Calculated properties

At the r²SCAN level, Y3CuO6 (space group P-1) shows an effective hole mass along a direction 2 degrees from the crystallographic b axis of 0.59 m₀ and a hole effective mass at 3 degrees from the crystallographic a direction of 11 m₀.
According to r2SCAN+U, MnPaNpO6 (space group C2/c) has a mh* (19° from c) of 16 m₀, an effective hole mass parallel to b of 19 m₀ and a hole mass 19° off the bc-plane normal of 22 m₀.